Simulation summary

Ti substituting for Co at the Σ3 (112)[1-10] symmetric tilt grain boundary in fluorite CoSi2 (one solute atom per 1.04 nm²) was studied in RPBE (remark: not checked against measurements), where its segregation energy from its most stable form, off the lattice sites beside an empty Co site, in bulk CoSi2 (negative if bound) (most stable site) equals -0.52 eV.
Within r2SCAN, Mo replacing Co at the coincident-site interface formed by Si-terminated CoSi2(111) and Ta-terminated WC-type TaN(0001) (A = 0.86 nm² per solute, coincidence lattice of 7:12 surface meshes, azimuthal rotation 10.9°, TaN strained by -2.2% and -2.2%) (remark: not checked against measurements; an idealized interface, with no sites tried inside the TaN) is found to have a segregation energy from its most stable form, off the lattice sites beside an empty Co site, in bulk CoSi2 (negative if bound) (most stable site) of -1.50 eV.